Computed values

- boron monoselenide (BSe) (space group C2/m): HSE06 theoretical E_g (direct) 3.10 eV, theoretical E_g (with SOC) 3.00 eV
- MgCdPtO4 (space group Imma): HSE06 theoretical E_g (direct) 2.69 eV, theoretical E_g (with SOC) 2.70 eV
- ThB2O5 (space group I-42d): HSE06 theoretical E_g (direct) 5.63 eV, crystal density 7.20 g cm⁻³; vs observed: ThB2O5 (monoclinic, C2/m): density 5.53 g/cm³
- CsB4O6 (space group R-3): r2SCAN theoretical E_g (direct) 3.34 eV